Simulation summary

ωB97X-D3(BJ) run on HfI₄ + CH₃SH → Hf(CH₃S)I₃ + HI (gas-phase protonolysis) finished: Hf-I distance (reacting bond in the first reactant) = 2.64 Å, Hf-I Mayer bond order (reacting bond in the first reactant) = 1.26, Hirshfeld charge on the Hf in the first reactant = 0.39 e, H-S distance (reacting bond in the second reactant) = 1.34 Å, H-S Mayer bond order (reacting bond in the second reactant) = 0.98
rev-vdW-DF2 run on hydroxyl-terminated monoclinic HfO₂(1̄11) with 2.3 terminal and 2.3 bridged OH per nm², band of the bend of OH bonded to two Hf (the higher in wavenumber of 2 such; 2 modes per cell) at the reacting site before the step O-H* + SiH3(NSi2H6) → O-SiH3* + disilazane, simulation cell of 1.3 nm² (remark: not checked against measurements) finished: infrared intensity (per cell, field normal to the surface) = 1.4 km/mol